Within PBEsol, an Ag$_{Zn}$ center (site 2 of 2) in ordered Cd$_{0.4}$Hg$_{0.2}$Zn$_{0.4}$S (R3m) (1 in every 8 substituted) (remark: doubtful) is found to have a net magnetic moment of the simulation cell (spin only) of 0.198 μB and a highest spin magnetic moment among all atomic sites of 0.033 μB.

Within r2SCAN, a v$_{Se}$ (q = 0) center (site 3 of 3) in copper germanium selenide (Cc) (calculated in a cell of 36 atoms) is found to have an average outward breathing displacement of the defect's nearest neighbours of 0.296 Å and a displacement d$_{max}$ of the most displaced host atom of 0.543 Å.